crystal & space group & functional & calculated electronic band gap [eV] \\
\hline
Mg$_3$Si$_4$(BF$_4$)$_6$F$_{16}$ & P-3 & HSE & 10.34 \\